Simulation summary

PBEsol gives Zr3TiC4 in Pm-3m a near-Fermi-level density of states (DOS, window half-width ≈ 0.4 eV) of 0.164 states/eV per atom.
PET-OMAD-S (machine-learned potential) predicts that trigonal TaVN2 (tantalum vanadium nitride) in P321 has a heat of formation of -1.23 eV/atom.
PBEsol predicts that tetragonal Hf2TaC3 (hafnium tantalum carbide) in I4/mmm has a heat of formation of -0.91 eV/atom.
PBE gives a neutral Bi-on-Te antisite (Bi(Te)) (6-fold site) in a sheet of bismuth(III) telluride (35 atoms per supercell) a work function of 5.20 eV.
EAM (force field) gives the (010) surface plane of orthorhombic intermetallic CoFe in Cmmm (6.0-Å-thick slab) a surface energy of 1.78 J m-2.
r²SCAN gives the (010) surface plane of orthorhombic silicon dioxide in Pna21 (14.1-Å-thick slab) (remark: doubtful: it includes the strain energy of another functional's geometry) a surface energy of 2.14 J m-2. Experiment gives SiO2 (phase not stated) a mean surface energy of 0.307 J/m² (silica).
r²SCAN predicts that the (010) surface plane of monoclinic antimony(III) phosphate in P21/m (14.6-Å-thick slab) (remark: doubtful: it includes the strain energy of another functional's geometry) has a surface energy of 0.15 J m-2.
r²SCAN predicts that tetragonal TiTaO4 (titanium tantalum oxide) in I41md has a near-Fermi-level density of states (DOS, window half-width ≈ 0.4 eV) of 0.208 states/eV per atom, a spin polarization near the Fermi level of 79.30 % and a maximum atom-resolved spin moment of 0.625 μB.
r²SCAN gives the (110) surface plane of B2 cesium iodide (6.4-Å-thick slab) (remark: doubtful: it includes the strain energy of another functional's geometry) a surface energy of 0.13 J m-2.
PBEsol gives hexagonal intermetallic ZrNiAl in P-62m a near-Fermi-level density of states (DOS, window half-width ≈ 0.2 eV) of 0.531 states/eV per atom.
r²SCAN predicts that a neutral Sn interstitial in Zr2Sn2S7Se in Cm (24-atom cell) has a maximum change in position of a host atom of 0.310 Å.
r²SCAN predicts that the (110) surface plane of tetragonal SrMgSe2 (strontium magnesium selenide) in P4/mmm (14.8-Å-thick slab) has a surface energy of 0.22 J m-2.